amorphous InGaZnO_x (In/Ga/Zn molar ratio 1/1/4), O atom (bonded to 3 In and 1 Ga; 2.67 Å from the defect) at an O vacancy (charge 0; the missing O was bonded to 1 In, 1 Ga and 1 Zn; nearest metals In at 1.9 Å, Zn at 2.0 Å, Ga at 2.0 Å, Zn at 3.2 Å and Zn at 3.3 Å) | r²SCAN (remark: not checked against measurements; a learned potential made the glass; it may ionize in a larger cell; with the core hole its sign may differ) | ΔE$_{B}$(O 1s, initial state) with respect to the pristine-film O average 0.39 eV | initial-state O 1s core-level binding energy shift relative to the same atom in the defect-free structure 0.27 eV
InGaZnO$_{4}$ in the amorphous phase, O atom (bonded to 3 In and 1 Zn; to 2 In, 1 Ga and 1 Zn without the defect; 2.05 Å from the defect) at an O vacancy (charge +2; the missing O was bonded to 3 In; nearest metals In at 2.1 Å, In at 2.2 Å, In at 2.2 Å, Zn at 3.0 Å and In at 3.2 Å) | r²SCAN (remark: not checked against measurements; a learned potential made the glass; without the cell's charged background, about 0.2 eV higher per unit of positive charge; with the core hole its sign may differ) | ΔE$_{B}$(O 1s, initial state) with respect to the pristine-film O average 0.47 eV | initial-state O 1s core-level binding energy shift relative to the same atom in the defect-free structure 0.12 eV
amorphous InGaZnO_x (In/Ga/Zn molar ratio 2/1/2), O atom (bonded to 3 In and 1 Zn; 2.66 Å from the defect) at an O vacancy (charge 0; the missing O was bonded to 3 In and 1 Ga; nearest metals Ga at 1.6 Å, In at 1.9 Å, In at 2.4 Å, In at 2.4 Å and Ga at 3.5 Å) | r²SCAN (remark: not checked against measurements; a learned potential made the glass; with the core hole its sign may differ) | ΔE$_{B}$(O 1s, initial state) with respect to the pristine-film O average 0.88 eV | initial-state O 1s core-level binding energy shift relative to the same atom in the defect-free structure 0.38 eV
amorphous InGaZnO_x (In/Ga/Zn molar ratio 2/1/1), O atom (bonded to 2 In and 2 Zn; 3.28 Å from the defect) at interstitial H (charge +1; as a hydroxyl; nearest metals In at 2.6 Å, In at 2.8 Å, Ga at 2.8 Å, In at 2.9 Å and Ga at 3.1 Å) | r²SCAN (remark: not checked against measurements; a learned potential made the glass; without the cell's charged background, about 0.2 eV higher per unit of positive charge; with the core hole its sign may differ) | ΔE$_{B}$(O 1s, initial state) with respect to the pristine-film O average 0.22 eV | initial-state O 1s core-level binding energy shift relative to the same atom in the defect-free structure 0.11 eV
amorphous In-Ga-Zn oxide (In:Ga:Zn = 1:1:2), O atom (bonded to 1 In and 2 Zn; 1.70 Å from the defect) at interstitial H (charge +1; as a hydroxyl; nearest metals Zn at 2.2 Å, Zn at 2.5 Å, In at 2.6 Å, In at 2.8 Å and In at 2.8 Å) | r²SCAN (remark: not checked against measurements; a learned potential made the glass; without the cell's charged background, about 0.2 eV higher per unit of positive charge; with the core hole its sign may differ) | ΔE$_{B}$(O 1s, initial state) with respect to the pristine-film O average 0.03 eV | initial-state O 1s core-level binding energy shift relative to the same atom in the defect-free structure 0.68 eV
amorphous In-Ga-Zn oxide (In:Ga:Zn = 10:1:1), O atom (bonded to 4 In; 3.05 Å from the defect) at an O vacancy (charge +2; the missing O was bonded to 3 In; nearest metals In at 2.3 Å, In at 2.3 Å, In at 2.5 Å, In at 3.1 Å and In at 3.2 Å) | r²SCAN (remark: not checked against measurements; a learned potential made the glass; without the cell's charged background, about 0.2 eV higher per unit of positive charge; with the core hole its sign may differ) | ΔE$_{B}$(O 1s, initial state) with respect to the pristine-film O average 0.11 eV | initial-state O 1s core-level binding energy shift relative to the same atom in the defect-free structure -0.03 eV